{"formula": "Bi2AsTe", "sg": "R-3m", "case": "(10-10) surface, 6.5 Å film", "xc": "DFT (PBEsol)", "computed Eg [eV]": 0.00}
{"formula": "magnesium tin selenide (Mg₄SnSe₅)", "sg": "Imm2", "xc": "PBEsol0", "computed Eg [eV]": 2.37}
{"formula": "lithium oxide (Li₂O)", "sg": "Pnma", "case": "(001) face, 5.8 Å thick", "lab value": "bulk Li2O (Fm-3m): band gap 8.0 eV (single crystal)", "xc": "HSE06 hybrid DFT", "computed Eg [eV]": 3.59}
{"formula": "V-W compound V₂W₅", "case": "(001)-oriented film, t_film ≈ 14 Å, surface ∥ parent {310}_cubic, outermost W → Ta", "xc": "HSE06 hybrid DFT", "computed Eg [eV]": 0.00}